formula; symmetry; case; method; remark; result
substitutional Re on the Ru site in amorphous Ru46W28N26; -; averaged over sites; PBEsol on r2SCAN geometries; "not checked against measurements; a learned potential made the glass; only 2 sites gave a value"; E_sub (vs. bulk Re and bulk Ru) -0.24 eV
beta-Ga2O3; C2/m; (Fe_Ga + Zn_Ga) complex, charge -1, spin 5/2, on the Ga site with 4 O at a mean 1.84 Å and the Ga site with 6 O at a mean 2.00 Å, about C1 symmetry, nucleus: Ga with 6 O at 1.89 to 2.09 Å, 3.02 Å from the atom with the most spin; DD-PBE0 on HSE06 geometries; the isotropic part lacks core polarization; "gallium-69 contact hyperfine constant 7.38 MHz; dipolar hyperfine coupling T(⁶⁹Ga) (A∥ = A_iso + 2T) 0.85 MHz"
In2O3 in the amorphous phase; -; "O atom (bonded to 4 In; to 3 In without the defect; 2.37 Å from the defect) at interstitial H (charge -1; as H on metal; nearest metals In at 1.8 Å, In at 2.0 Å, In at 2.9 Å, In at 3.1 Å and In at 3.1 Å)"; r2SCAN meta-GGA; "such values missed their lab check; a learned potential made the glass; usually not the lowest form at this charge; includes a lasting rearrangement of the glass"; "¹⁷O quadrupole coupling constant (C_Q) 3.62 MHz; ηQ 0.53"
amorphous In-Ga-Zn-O (In:Ga:Zn = 3:2:1); -; O atom (bonded to 4 In at 2.09 to 2.36 Å), melt-quench model no. 5, without defects; LAK on r2SCAN geometries; "such values missed their lab check; a learned potential made the glass"; ¹⁷O quadrupole coupling constant (C_Q) 1.14 MHz
InF3 bulk; R-3c; etch reaction InF3(s) + THF(g) → InF3(THF)(g); ωB97M-V//r2SCAN+rVV10; only r2SCAN+rVV10 has a lab check's verdict; energy of the overall reaction per atom removed 2.13 eV
NiAl; Pm-3m; He migration by the interstitial mechanism; RPBE on rescaled r2SCAN geometries; not checked against measurements; "classical energy barrier to three-dimensional migration (no ZPE) 0.05 eV; energy barrier to diffusion in 3D with zero-point vibrational energy from r2SCAN 0.02 eV"
tetragonal (P42/nmc) HfO2 with Ba on 3.12% of the cation sites and Nb on 6.25% of the cation sites; -; stress-free, one quasi-random Hf29Nb2BaO64 cell; DFT-LDA; "the same calculation in r2SCAN+rVV10 missed its lab check; the tetragonal cell is distorted, and is tetragonal only on average"; relative energy with respect to the ferroelectric Pca2_1 phase 37.0 meV per formula unit
free-standing (100) slab of tetragonal (P42/nmc) Hf0.5Zr0.5O2 with 8 cation layers; -; indexed with a = 3.6 Å, b = 3.6 Å, c = 5.2 Å, alternating Hf/Zr layers, coverage of 1 NH3 per 37 Å² surface cell on each side; r2SCAN on r2SCAN+rVV10 geometries; not checked against measurements; polymorph energy of the bulk from which the slab was cut, measured from the monoclinic (P21/c) bulk 113.7 meV per cation
*CH2CO → *CH2C + *O over Rh(100); -; -; optB88-vdW//rev-vdW-DF2; not checked against measurements; surface reaction energy ΔE, each adsorbate in its own cell 0.11 eV
pyridine adsorbed on bare tetragonal W2N(001), of the β-Mo2N type; -; molecularly adsorbed at 0.68 per nm²; vdW-DF2; "the same calculation in r2SCAN+rVV10 missed its lab check; the surface is metastable, as it has a lower form"; adsorption energy, defined as E(adsorbate/surface) − E(surface) − E(free adsorbate) -2.04 eV
SiHCl3 on I-covered, Si-terminated TiSi2(111) (C54 phase, I coverage 5.9 nm⁻²); -; supercell area of 1.36 nm²; r2SCAN+rVV10//rev-vdW-DF2; "the same calculation in rev-vdW-DF2 missed its lab check on clean surfaces; a pose with a barely broken bond is lower; an adsorbed state may be short-lived; the layer has a lower arrangement that the search missed"; adsorption energy difference from the bare surface (positive if weaker) 0.03 eV
amorphous indium zinc oxide with an atomic In:Zn ratio of 1:5; -; O atom (neighbours Zn at 1.94 Å (which has 4 O), Zn at 1.94 Å (4 O), Zn at 2.10 Å (5 O), In at 2.23 Å (6 O)), non-defective cell, melt-quench realization 3, spectrum broadened by 1 eV, photon energies calibrated using the experimental ZnO peak; LAK with a full core hole on r2SCAN geometries; "not checked against measurements; a learned potential made the glass"; "peak absorption cross section at the oxygen K edge (1st peak out of 3) 1.20 Mb; σ_peak (O K-edge, 2nd of 3 peaks) 0.81 Mb; O K-edge XANES intensity at the top of peak 3 of 3 (as a cross section) 0.41 Mb"
perovskite-type CaTiO3 incorporating 1 In on the Ti sublattice and 1 H in the interstices per 8 formula units; -; lowest-energy config. found, stress σ = 0, s.g. P1; r2SCAN+rVV10; not checked against measurements; "Ti-site ECoN 5.6; maximum Ti displacement from the ideal position 0.24 Å; average In bond length 2.124 Å; minimum bond length around In 2.101 Å; In-site ECoN 6; maximum In displacement from the ideal position 0.05 Å"
atomic Cl adsorbed on Si-terminated CoSi2(111) precovered with 3.4 (EtCp) per nm²; -; supercell area of 1.49 nm²; rev-vdW-DF2; "this method missed its lab check on clean surfaces; the layer rearranges into a lower form than its reference; the clean surface's cell may differ in width"; adsorption energy difference from the bare surface (positive if weaker) 0.29 eV
Hf substituting for one Si atom at a depth of 3.3 Å in Ni/Si-terminated NiSi(010); -; b < a < c setting; r2SCAN+rVV10 on rescaled rev-vdW-DF2 geometries; the same calculation in rev-vdW-DF2 missed its lab check on pure metals; "substitution energy E_sub (Hf on the Si site, elemental solid reference states) 0.38 eV; segregation energy relative to the equivalent site 5.0 Å below the surface (negative if this site is favored) -0.43 eV"
Al2SiO5 on GaN(0001); -; "O atom (bonded to 1 Si at 1.67 Å and 2 Al at 1.76 to 1.79 Å; 3.1 Å from the defect's centre; 2.3 Å into the amorphous Al2SiO5 from the interface at the Ga face (0001) of GaN) at a Ga dangling bond (backed by three N) with added Cl (charge 0; 0.1 Å into the GaN from the interface at the Ga face (0001) of GaN) in a stack"; HSE06 ΔSCF; "atoms' shifts narrowly missed their lab check; one small model of the interface; includes a wider rearrangement of the stack"; change in the same atom's O 1s binding energy on introducing the defect 0.66 eV
amorphous SiO2 with 4.1 F per nm²; -; "surface Si atom (bonded to F and 3 O, and to N of the adsorbate; 1.4 Å below the adsorbate-free surface's top heavy atom) beside intact adsorbed 1,2,4-triazole, coverage 0.69 per nm²"; r2SCAN ΔSCF on r2SCAN+rVV10 geometries; "its lab check passed, but had no case like this; one small patch, and a learned potential made the glass; the surface is metastable, as it has a lower form"; "Si 2p3/2 core ionization energy (relative to the vacuum level of the surface with no adsorbate, calibrated using one experimental peak) 109.54 eV; XPS chemical shift of Si 2p3/2 from the substrate component 0.03 eV; Si 2p3/2 CLS in the initial-state approximation, relative to the substrate peak 0.07 eV; Si 2p3/2 core-level shift from the substrate line (final-state part only) -0.04 eV"
Ni2Al3; P-3m1; freestanding 2.84-nm-thick (10-10)-oriented thin film, atomic layers: 25, termination: Al on both faces; PBEsol on rescaled r2SCAN geometries; not checked against measurements; "energy ΔE above the bulk crystal at T = 0 K with Al metal as the reservoir for atoms in excess of stoichiometry 0.096 eV per atom; nominal-area surface energy γ (0 K, excess atoms at the chemical potential of bulk Al metal) 1.62 J m⁻²"
hydroxylated α-Al2O3(0001) (15.3 bridging OH/nm²); -; "Cl atom (in ClTi; bonded to Ti) of the adsorbed product of the step O-H* + (O)2TiCl2* → (O)3TiCl* + HCl (earlier: TiCl4 binds at O-H and loses Cl as HCl, then the grafted group loses Cl as HCl to another O-H), coverage 0.73 × 10¹⁴ cm⁻²"; r2SCAN+rVV10; the product may have lower forms; "length of the Cl–Ti bond 2.27 Å; height h above the top non-H atom of the adsorbate-free slab 3.0 Å"
reaction Al(hfac)I* → AlI* + hfac* on Al/Cu-terminated η2-CuAl(001) (axes b < c < a); -; hfac: hexafluoroacetylacetonate; rev-vdW-DF2; "this method missed its lab check; the barrier may be too low, as DFT didn't follow the whole path"; intrinsic activation energy of the surface step, from the adsorbed reactant 1.64 eV
surface step RhCl(CO)2(ads) → RhCl(CO)(ads) + CO(ads) on Al/Rh-terminated RhAl(110) with a preadsorbed CH3CH(CH2)CH3 coverage of 3.0 nm⁻²; -; supercell area of 1.01 nm²; harmonic transition-state theory on r2SCAN+rVV10//rev-vdW-DF2; "the same calculation in rev-vdW-DF2 missed its lab check on clean surfaces' barriers; may be too fast, as any rise to the separated fragments isn't counted"; "log10(k1/s⁻¹), forward step, T = 200 °C 8.9; log10(k1/s⁻¹), forward step, T = 300 °C 9.7; log10(k1/s⁻¹), forward step, T = 400 °C 10.2; log10 of the reactive uptake coefficient at 300 °C, excluding site blocking by the layer 0.0"
Si-Si bond of the silicon cluster model Si(OH)3-Si(OH)3 undergoing oxidation by H2O2 in aqueous solution; -; multistep oxidation in 1 M etchant with 3 extra explicit solvent waters; ωB97M-V/C-PCM//B3LYP-D4; this method missed its lab check; "reactant-complex free energy at 25 °C, referenced to the free reactants 8.0 kJ mol⁻¹; free energy of the adduct intermediate relative to the isolated reactants at 25 °C 80.1 kJ mol⁻¹; Gibbs free energy of TS2 (Si–O bond formation, Si–Si and O–O bond cleavage, 2 H transfers) relative to the separated reactants at 25 °C 88.3 kJ mol⁻¹; G_rel of the product complex (25 °C, reference: infinitely separated reactants) -592.6 kJ mol⁻¹"
amorphous phase of Ru36Ta54N10; -; melt-quench model; DFT (PBEsol); a learned potential made the glass; DOS at the Fermi level 0.70 states/(eV atom)
rutile (TiO2); -; point defect Cr_Ti, charge +1, spin 1/2, about C1 symmetry, nucleus: Ti with 6 O at 1.90 to 2.01 Å, 2.94 Å from the atom with the most spin; HSE06 hybrid DFT; hardly checked against measurements for such a metal; "smallest-magnitude principal value of the ⁴⁷Ti hyperfine tensor -7.12 MHz; principal value of A(⁴⁷Ti) with the second-largest magnitude -7.90 MHz; largest-magnitude principal value of the ⁴⁷Ti hyperfine tensor -9.28 MHz; core-polarization (CP) term of the ⁴⁷Ti contact hyperfine interaction 0.21 MHz"